Computed values

formula  symmetry  case  theory  remark  result
C15 Al₂Y  -  DFT-r2SCAN optimised crystal structure  r2SCAN + spin-orbit coupling  -  ρ₀λ product (constant mean free path approximation) 17.5 ×10⁻¹⁶ Ω m²
isolated neutral Cs–Hg diatomic system  -  different orbitals for different spins, lowest state found  scalar-relativistic r2SCAN  -  expectation value of S² at a separation of 0.9 Å 0.76; expectation value of S² at a separation of 1 Å 0.77; expectation value of S² at a separation of 1.1 Å 0.77; expectation value of S² at a separation of 1.2 Å 0.76; expectation value of S² at a separation of 1.3 Å 0.76; expectation value of S² at a separation of 1.4 Å 0.76
t-phase (P42/nmc) ZrO₂ with Y and Si dopants on 6.25% and 3.12% of the cation sites and compensating vacancies on 1.56% of the O sublattice  -  fully relaxed, single Zr₂₉Y₂SiO₆₃ SQS  HSE06 on r2SCAN+rVV10 geometries  the same calculation in r2SCAN+rVV10 missed its lab check  energy difference from the polar Pca2_1 phase, E − E(Pca2_1) -27.5 meV per formula unit
Si(100)-(2×1) with Cl-Si-Si-Cl surface dimers (one Cl per dimer atom)  -  reaction B2H6 → B2H5* + H* (opening one of the surface's Si-Si bonds), in-plane cell area 1.18 nm², pressure of the gas 10 Pa  transition-state theory on ωB97M-V//r2SCAN+rVV10  r2SCAN+rVV10 missed its lab check on sticking probabilities; the product can fall back, so it assumes a further step that takes 1 s; with estimated vibrations  log10 of the net rate per site in s⁻¹ at 150 °C, ignoring competing reactions -28.3; log10 of the net rate per site in s⁻¹ at 250 °C, ignoring competing reactions -22.6; log10 of the net rate per site in s⁻¹ at 350 °C, ignoring competing reactions -18.8; log10 of the net rate per site in s⁻¹ at 450 °C, ignoring competing reactions -16.9
SiCH3* dissociation to CH3* + Si* at the (110) surface of molybdenum  -  -  optB88-vdW//rev-vdW-DF2  not checked against measurements  energy of reaction with all species adsorbed separately 0.03 eV
β-silicon carbide  -  Pb substitutional on C (Pb_C), optimal growth conditions for doping, Pb at 0 eV and C at -0.59 eV on a chemical-potential scale where the pure elements are 0  r2SCAN with HSE06 band edges  not converged with the cell's size; not checked against measurements  defect formation energy at the valence band maximum (q = +2) 7.09 eV; defect formation energy at the valence band maximum (q = +1) 7.94 eV; defect formation energy at the valence band maximum (q = 0) 9.23 eV; formation energy with the Fermi level at midgap 9.06 eV
amorphous In-Zn-O with In:Zn = 1:3  -  O atom (bonded to 1 In and 3 Zn at 2.00 to 2.16 Å), undefected host, quenched structure no. 1  r²SCAN  such values missed their lab check; a learned potential made the glass; the sign means little, as η is near 1  ¹⁷O quadrupolar coupling constant C_Q 1.84 MHz; quadrupole asymmetry parameter η 0.97
decomposition of chemisorbed or physisorbed Al(CH₃)Cl to surface-bound Al(CH₃) and Cl on Al/Co-terminated CoAl(110)  -  -  r2SCAN+rVV10//rev-vdW-DF2  the same calculation in rev-vdW-DF2 missed its lab check; the slab's lower magnetic state isn't used  reaction barrier measured from the adsorbed reactant 0.10 eV
solid Ru(C5Me5)2  -  molecular crystal, space group Cmce, 2 formula units per primitive cell, hypothetical packing copied from the Fe analogue  rev-vdW-DF2  this method missed its lab check on differences between like compounds  ΔE_ZPE (gas minus crystal) -3.8 kJ/mol
ordered Hf₀.₅Zr₀.₅O₂  Pc  Cu substitutional on Hf (Cu_Hf), polar orthorhombic phase, Hf and Zr in alternate (001) planes, charge -2, spin 1/2, about C1 symmetry, nucleus: Cu with 5 O at 1.99 to 2.21 Å, part of the defect and with the most spin  DD-PBE0 on HSE06 geometries  transition-metal guests' couplings missed their lab check; the orbital term is left out, and may be large  anisotropic part (A∥ − A_iso)/2 of the ⁶³Cu hyperfine interaction -287 MHz
the gas-phase dissociative electron attachment e⁻ + C6HF5 → C6HF4⁻ (SMILES Fc1[c]cc(F)c(F)c1F) + F  -  parent molecule: pentafluorobenzene  PBE0-D3(BJ)//ωB97X-D3(BJ)  not checked against measurements  0 K thermochemical limit for the reaction 2.93 eV
low-density amorphous InGaZnO₄ (4.75 g/cm³)  -  O atom (bonded to 1 In, 1 Ga and 1 Zn; 3.75 Å from the defect) at interstitial H (charge -1; as H on metal; nearest metals Ga at 1.7 Å, Zn at 1.7 Å, Zn at 3.4 Å, In at 3.6 Å and Zn at 3.6 Å)  LAK on r2SCAN geometries  such values missed their lab check; a learned potential made the glass; usually not the lowest form at this charge  ¹⁷O quadrupolar coupling constant C_Q 4.50 MHz
cobalt disilicide  Fm3̄m  fluorite-type structure, in uniaxial strain normal to (111), lateral lattice held  r²SCAN  past the first instability in r2SCAN  frequency of the softest non-translational phonon mode in a small supercell under 27% tensile strain (negative values denote imaginary modes) -2.26 THz; frequency of the softest non-translational phonon mode in a small supercell under 30% tensile strain (negative values denote imaginary modes) -3.32 THz
cubic indium(III) arsenide  F4̄3m  Y substitutional on In (Y_In)  HSE  this method missed its lab check  sole stable charge state 0.00 e
gas-phase reaction TaI5 + H2 → TaHI4 + HI  -  -  CCSD(T)//PBE0-D3(BJ)  not checked against measurements; the saddle lies below the separated products  ΔH‡ (298 K), one step, relative to separated reactants 92.5 kJ/mol
gas-phase dissociative ionization e⁻ + MoCp2F → MoCpF⁺ + Cp + 2 e⁻  -  -  ωB97M-V//ωB97X-D3(BJ)  not checked against measurements  0 K thermochemical limit for the reaction 10.10 eV
reaction IrH(PF3)4(g) + 1/16 chd(g) → Ir(s) + 4 PF3(g) + 3/8 CH4(g)  -  chd: 1,3-cyclohexadiene  CCSD(T) with measured sublimation enthalpies  -  reaction enthalpy at 298 K 2.21 eV
anatase (titania)  -  Al–vacancy complex (Al_Ti–Vac_O), charge +2, spin 1/2, about C1 symmetry, nucleus: Ti with 6 O at 1.82 to 2.11 Å, 2.11 Å from the atom with the most spin  HSE  the defect's images may have set the spin's place  atomic p spin population ρp (PAW sphere) -0.003 electrons; d contribution to the site's PAW-sphere spin magnetisation -0.019 electrons
adsorbate-free monoclinic ZrO₂(1̄11) surface  -  ordered monolayer of the thiol C12H10S (R-SH → RS* + H*, R = biphenyl-4-yl, H* on a surface anion)  r2SCAN+rVV10 on rev-vdW-DF2 geometries  not checked against measurements; a small difference, which magnifies errors; at one density or more, protons moved, so the layer isn't quite the equation's product  energy change per molecule added on taking the packing density from 2.25 to 4.51 per nm² (negative if energy is released) -1.0 eV
the gas-phase dissociative electron attachment e⁻ + Si(CF3)3 → Si(CF3)2⁻ + CF3  -  -  ωB97M-V//ωB97X-D3(BJ)  not checked against measurements  0 K thermochemical limit for the reaction -0.04 eV
the reaction CNC(CH3)NC* → CH3CNC* + CN* on Rh(111)  -  -  harmonic transition-state theory on optB88-vdW//rev-vdW-DF2  the same calculation in rev-vdW-DF2 missed its lab check on barriers  log₁₀ of the forward rate constant kf (s⁻¹) at 200 °C -6.7; log₁₀ of the forward rate constant kf (s⁻¹) at 300 °C -3.3; log₁₀ of the forward rate constant kf (s⁻¹) at 400 °C -0.9; base-10 logarithm of the per-site reverse rate constant in s⁻¹ at 300 °C and unit coverages 6.5
O-vacancy defect near the interface of an amorphous HfO₂ film on amorphous In₃GaZn₂O₈  -  site with 1 Hf, 2 In and 1 Zn neighbors in amorphous In₃GaZn₂O₈, 1.6 Å away from interface 2, electron chemical potential at the a-In₃GaZn₂O₈ VBM, with respect to O₂ molecules  HISS  one site in one model; not checked against measurements  E^f (q = 0) 4.94 eV
gas-phase reaction CH3NC(CH3)NCH2 → CH3CNCH3 + CH2N  -  -  a collision-limit estimate on ωB97M(2)//PBE0-D3(BJ) with Lindemann falloff  not checked against measurements  log₁₀ kub (s⁻¹), upper bound at T = 300 °C and p(N₂) = 100 Pa -9.4
H interstitial defect in the vicinity of the orthorhombic HfO₂(100)/a-SiO₂ interface  -  0.8 Å from interface 2 in a-SiO₂, bonded to 1 O for q = +1 and to 2 Hf for q = -1  HSE  one site in one model  net spin magnetic moment in charge state +1 0.00 Bohr magnetons; minimum bond length at the H atom (H–O bond), charge state +1 0.964 Å; IAO atomic charge of H for the defect in charge state +1 0.43 e
the gas-phase dissociation GeF2I2⁻ → GeFI2 + F⁻  -  -  ωB97M-V//ωB97X-D3(BJ)  not checked against measurements  0 K dissociation energy 4.00 eV
tetragonal PbTiO₃:K (K_Pb at a head-to-tail 90° DW, wall plane (101))  -  q = -1, defect at (x, y, z) = (0, 0, 0) in the nonpolar parent cell, 1 defect/89 Å² of DW  r2SCAN+rVV10  not checked against measurements; a lower bound  intrinsic domain-wall motion barrier (no defect) for the same wall area 0.043 eV
hexagonal gallium(III) nitride  -  Ru substitutional on Ga (Ru_Ga), total spin moment of 1 μB in the +2 charge state and 0 μB in the +1 charge state  r²SCAN  such energies were too low in their lab check  classical (Franck-Condon) emission energy for radiative electron capture at charge +2 1.76 eV; vertical absorption energy for exciting a valence band electron to the defect at charge +2 0.60 eV
alpha-quartz silicon dioxide  -  Cu substitutional on Si (Cu_Si), charge -2, spin 1/2, about C2 symmetry, nucleus: Si with 4 O at 1.56 to 1.65 Å, 3.12 Å from the atom with the most spin, mean of 2 alike  PBEsol on HSE06 geometries  -  atomic spin population (Voronoi partitioning) 0.005 electrons
reaction Ru(cymene)* + O* → Ru(cyclo[C(CH(CH2)(CH3))CHCHC(CH3)CHCH])* + OH* on Ru(10-15)  -  cymene: p-cymene  RPBE//rev-vdW-DF2  this method puts whole depositions too far uphill  energy of reaction with all species adsorbed separately -0.03 eV
bare TiN(100) slab  -  tricarbonyl(trimethylenemethane)ruthenium adsorbed on a full inhibitor layer of butanethiol (bound by BuSH → C4H9S* + ½ H2; 5.6 per nm²), less one molecule per cell,, cell footprint 1.78 nm²  r2SCAN+rVV10  not checked against measurements; the reference layer relaxed to a lower form  molecular adsorption energy, E(surface + molecule) − E(surface) − E(molecule) -0.45 eV
a free-standing (100) film of 6 cation layers cut from polar orthorhombic (Pca21) HfO2  -  polar axis c, with 1 × (O replaced by 2 F) on each face per 25 Å² cell  r2SCAN+rVV10  the same calculation in HSE06 missed its lab check; the k-mesh can miss a band edge  bulk-referenced ionization potential (average of the two surfaces) 8.30 eV
near-interfacial oxygen vacancy in the SiO₂/GaN(11̄00) system  -  within a-SiO₂, 5.4 Å beyond interface 2, first shell of 2 Si  TASK  one site in one model; shallow levels aren't counted  thermodynamically stable charge state for EF at the GaN valence band maximum 2 e; q(EF = E_CBM), GaN 0.00 e